Computed values

compound & symmetry & system & method & remark & near-Fermi-level density of states (DOS, window half-width ≈ 0.2 eV) [states/eV per atom] \\
\hline
A15 Nb3Ge & Pm-3n & -1% biaxial strain in the (111) plane & SG4 & doubtful: the cells may differ in a second way, such as a distortion that only some of them made, so their differences needn't come from the stated change & 1.324 \\